DFT results

We ran WC on MoTi2Zr (P4/mmm) and found that its E_form is -0.04 eV per atom. We ran DFT-PBEsol on GaO2SbSe (P4mm) (-1.5% equibiaxial strain in (001)) and found that its optical transition energy (median) is 4.345 eV, its total energy per atom referenced to zero strain is 5.610 meV per atom and its ⟨σ_∥⟩ (tension positive) is -3.648 GPa. When CGaHfNb (P-6m2) is calculated with DFT-r2SCAN, the calculated E_gap is 0.00 eV. When Cu2ZnSnS4 (I-4) is calculated with DFT-HSE06, the calculated E_gap is 1.48 eV. We ran optB88-vdW on Nb2Ru6Ta3Ti (P4mm) (remark: doubtful: it includes the strain energy of another functional's geometry) and found that its E_form is -0.35 eV per atom. When AgSScSe (R3m) is calculated with v2-sregTM, the directionally averaged hole effective mass (harmonic mean) is 0.334 m0. We ran DFT-r2SCAN on orthorhombic Cu2Se4SiZn and found that its maximum first-shell Zn–neighbour separation r_max is 2.496 Å. When Ag3AuLa4 (P4/mmm) (4 GPa) is calculated with DFT-HSE06, the density of states N(E) averaged over approximately E_F ± 0.2 eV is 0.598 states/eV per atom. When ordered Cs0.5K2.5Sb (P3m1) is calculated with DFT-PBEsol (remark: without LO-TO splitting), the maximum zone-center phonon frequency (no LO-TO splitting) is 127 1/cm. When α-O3SiSr (C2/c) (uniaxial strain ε = +2.4% along [010]) is calculated with r2SCAN+D3(BJ), the calculated smallest direct gap is 5.311 eV. When PbPd2 (P6_3/mmc) is calculated with PET-MAD-S 1.6 (machine-learned potential), the elastic tensor component C44 is 13.14 GPa, the Poisson's ratio (Hill) is 0.421, the longitudinal wave velocity of the polycrystalline aggregate is 3.268 km/s, the transverse sound velocity v_t of the polycrystalline aggregate is 1.206 km/s and the elastic-constant Debye temperature T_D is 155.3 K. We ran rVV10 on Ni2PtAl3 (P3m1) (-0.5% biaxial strain in the (10-10) plane) and found that its density of states N(E) averaged over approximately E_F ± 0.2 eV is 0.526 states/eV per atom, its total energy per atom referenced to zero strain is 0.472 meV per atom and its ⟨σ_∥⟩ (tension positive) is -1.152 GPa. When MoS4Sr (I4_1/amd) is calculated with PET-OMAD-S (machine-learned potential) (remark: without LO-TO splitting), the maximum zone-center phonon frequency (no LO-TO splitting) is 497 1/cm. We ran PET-OMat-S+D3(BJ) (machine-learned potential) on Cl4S2Sb4SeTe (Cm) (remark: doubtful: it relaxed to a cell whose proportions differ from the given one's by over 8%) and found that its V/N is 27.9 A^3/atom. We ran DFT-r2SCAN on Ba2BiAsO6 (Fm-3m) and found that its V/N is 14.5 A^3/atom. When MoTaW5 (Fmm2) (-3% equibiaxial strain in (001)) is calculated with DFT-r2SCAN, the density of states N(E) averaged over approximately E_F ± 0.2 eV is 0.402 states/eV per atom and the ⟨σ_∥⟩ (tension positive) is -17.40 GPa. We ran DFT-r2SCAN on ordered CaMg0.5Hg0.5Bi2 (I-4m2) and found that its calculated density is 8.039 g/cm^3, its mean nearest-neighbor separation is 3.175 Å, its a is 4.554 Å, its c-axis lattice parameter is 22.73 Å and its Bi-site bond distance averaged over the first neighbor shell is 3.229 Å. We ran DFT-PBEsol on NiO8Sb2Ti (Cmmm) and found that its V/N is 11.0 A^3/atom. When Na2Se2Sr (P-3m1) is calculated with HSE03, the average electron effective mass is 0.24 m0. When Bi2O7Si2 (C2/m) ((001) in-plane biaxial strain of +1%, no out-of-plane cell relaxation) is calculated with mBJ, the average electron effective mass is 0.84 m0. We ran DFT-r2SCAN on Pd3Cu3Sn2 (Pmmm) (on the lattice of Ni3Cu3Sn2) and found that its elastic-constant Debye temperature T_D is 342.2 K. We ran DFT-PBEsol on wurtz-stannite Cu2S4SiZn and found that its optical transition energy (median) is 5.388 eV. We ran DFT-PBEsol on Ni2CuAl (P4/mmm) and found that its V/N is 11.2 A^3/atom. We ran revPBE0 on CdPbS4Tl2 (P4/nbm) and found that its calculated E_gap is 1.41 eV. When Rh (uniaxial strain ε = -1% along [110]) is calculated with DFT-r2SCAN, the calculated density is 12.53 g/cm^3, the mean nearest-neighbor separation is 2.660 Å, the shortest Rh–neighbor distance in the first coordination shell is 2.660 Å, the maximum first-shell Rh–neighbour separation r_max is 2.689 Å and the mean ε_trans is 0.237 %. Measurements on unstrained Rh (fcc, Fm-3m) find a density of 12.48 g/cm³. When CaIn (Pm-3m) is calculated with rSCAN, the density of states N(E) averaged over approximately E_F ± 0.2 eV is 0.449 states/eV per atom and the Fermi velocity averaged over the Fermi surface is 9.584 10⁵ m/s. When AsHgIn (C2/m) is calculated with DFT-PBEsol, the density of states N(E) averaged over approximately E_F ± 0.2 eV is 0.335 states/eV per atom. When Ba2LaO6Sb (Fm-3m) (constrained to the Ba2DySbO6 lattice) is calculated with PBEsol+SOC, the average electron effective mass is 0.53 m0. We ran SCAN on Pt3S4Se4Sn (P3m1) (2 GPa) and found that its calculated E_gap is 0.00 eV. When BaIn4Sb2 (C2/m) is calculated with N12 (remark: doubtful: it relaxed to a cell whose proportions differ from the given one's by over 8%), the E_form is -0.21 eV per atom. When OPb2Se (P4/nmm) is calculated with SevenNet-0 (machine-learned potential), the V/N is 25.2 A^3/atom. We ran PET-OMat-S (machine-learned potential) on C2In4SeSn (P-6m2) and found that its E_form is 0.58 eV per atom.